Calculated properties

formula  symmetry  theory  result
Ag2Al7Ca3  R-3m, #166  r2SCAN  plasma frequency 4.72 eV; rms Fermi velocity 6.82 ×10⁵ m/s; resistivity times mean free path 16.1 ×10⁻¹⁶ Ω m²; lowest plasma frequency 3.45 eV; highest plasma frequency 5.24 eV; resistivity times mean free path along best axis 13.5 ×10⁻¹⁶ Ω m²
Nb2RuAu  P4/mmm  r2SCAN  plasma frequency 6.18 eV; rms Fermi velocity 5.92 ×10⁵ m/s; resistivity times mean free path 8.01 ×10⁻¹⁶ Ω m²; lowest plasma frequency 6.13 eV; highest plasma frequency 6.30 eV; resistivity times mean free path along best axis 7.99 ×10⁻¹⁶ Ω m²
AcCdPd4  F-43m, #216  r2SCAN  plasma frequency 3.73 eV; rms Fermi velocity 4.68 ×10⁵ m/s; resistivity times mean free path 17.1 ×10⁻¹⁶ Ω m²
Au8Cu2Sn  Cmmm, #65  r2SCAN  plasma frequency 5.81 eV; rms Fermi velocity 9.03 ×10⁵ m/s; resistivity times mean free path 13.8 ×10⁻¹⁶ Ω m²; lowest plasma frequency 5.33 eV; highest plasma frequency 6.06 eV; resistivity times mean free path along best axis 13.0 ×10⁻¹⁶ Ω m²
AlCo2Ir2Mn2Si  P-4m2, #115  r2SCAN  plasma frequency 3.25 eV; rms Fermi velocity 3.90 ×10⁵ m/s; resistivity times mean free path 19.9 ×10⁻¹⁶ Ω m²; lowest plasma frequency 3.24 eV; highest plasma frequency 3.27 eV; resistivity times mean free path along best axis 19.7 ×10⁻¹⁶ Ω m²
AsSeSi2Ti2  P4mm, #99  r2SCAN  plasma frequency 3.61 eV; rms Fermi velocity 4.81 ×10⁵ m/s; resistivity times mean free path 20.2 ×10⁻¹⁶ Ω m²; lowest plasma frequency 1.90 eV; highest plasma frequency 4.21 eV; resistivity times mean free path along best axis 15.3 ×10⁻¹⁶ Ω m²
Ca2CuGa4Zn3  P-4m2, #115  r2SCAN  plasma frequency 6.26 eV; rms Fermi velocity 8.75 ×10⁵ m/s; resistivity times mean free path 11.3 ×10⁻¹⁶ Ω m²; lowest plasma frequency 5.65 eV; highest plasma frequency 6.54 eV; resistivity times mean free path along best axis 10.1 ×10⁻¹⁶ Ω m²
IrRu4Zr5  P4/mmm, #123  r2SCAN  plasma frequency 4.22 eV; rms Fermi velocity 5.70 ×10⁵ m/s; resistivity times mean free path 17.0 ×10⁻¹⁶ Ω m²; lowest plasma frequency 3.82 eV; highest plasma frequency 4.41 eV; resistivity times mean free path along best axis 15.5 ×10⁻¹⁶ Ω m²
BaMg2NiGa  P4/mmm  r2SCAN  plasma frequency 2.51 eV; rms Fermi velocity 4.44 ×10⁵ m/s; resistivity times mean free path 38.2 ×10⁻¹⁶ Ω m²; lowest plasma frequency 2.45 eV; highest plasma frequency 2.62 eV; resistivity times mean free path along best axis 33.3 ×10⁻¹⁶ Ω m²
Ag6Ba2InMg  C2/m, #12  r2SCAN  plasma frequency 3.13 eV; rms Fermi velocity 4.68 ×10⁵ m/s; resistivity times mean free path 25.2 ×10⁻¹⁶ Ω m²; lowest plasma frequency 2.48 eV; highest plasma frequency 3.64 eV; resistivity times mean free path along best axis 19.9 ×10⁻¹⁶ Ω m²
Ru3Sc2Si  P63/mmc, #194  r2SCAN  plasma frequency 3.09 eV; rms Fermi velocity 2.99 ×10⁵ m/s; resistivity times mean free path 16.6 ×10⁻¹⁶ Ω m²; lowest plasma frequency 3.08 eV; highest plasma frequency 3.12 eV; resistivity times mean free path along best axis 15.9 ×10⁻¹⁶ Ω m²
Pb4Tl3  I4/mmm, #139  r2SCAN  plasma frequency 6.75 eV; rms Fermi velocity 11.0 ×10⁵ m/s; resistivity times mean free path 12.5 ×10⁻¹⁶ Ω m²; lowest plasma frequency 5.96 eV; highest plasma frequency 7.11 eV; resistivity times mean free path along best axis 11.1 ×10⁻¹⁶ Ω m²